Computed values

Crystal; Symmetry; Case; Method; Calculated electronic band gap [eV]
Au3 Cu2; #164; +2.4% uniaxial strain along [11-20]; BEEF-vdW; 0.00